formula  case  method  remark  result
oxygen vacancy near the a-Al$_2$O$_3$/a-InGa$_3$Zn$_2$O$_8$ interface  4.9 Å into the amorphous InGa3Zn2O8 from interface 1  TASK  one site in one model; the glass itself may hold the carrier; a lower structure may be missing; the same calculation in HSE06 missed its lab check  Fermi level above the amorphous InGa$_3$Zn$_2$O$_8$ VBM at which charge states +2 and 0 have equal formation energy 2.02 eV
oxygen vacancy near the a-HfO$_2$/a-InGa$_3$Zn$_2$O$_8$ interface  6.3 Å into the amorphous InGa3Zn2O8 from interface 1  hybrid DFT (HSE06)  one site in one model; a metastable level; the glass itself may hold the carrier; a nearby site is lower; a lower state of another sort isn't counted; a lower structure may be missing; this method missed its lab check  Fermi level above the amorphous InGa$_3$Zn$_2$O$_8$ VBM at which charge states +2 and +1 have equal formation energy 2.75 eV